Simulation summary

LDA run on rhombohedral ScInS2 in R3m finished: calculated lowest direct band-gap energy E_dir = 1.413 eV
LDA run on cubic HfNiRhIn in F-43m, same cell size and shape as HfRuRhIn finished: magnetic moment = 0.00 μB per atom
HSE06 run on orthorhombic VWIr2 in Cmmm finished: polycrystalline shear wave velocity = 3.158 km s⁻¹, Debye temperature (elastic) = 432.8 K
PBEsol run on trigonal Hg3Zn3Se5Te in P3m1 finished: lowest optical-branch frequency at the BZ center (negative for an imaginary mode) = 18.27 cm-1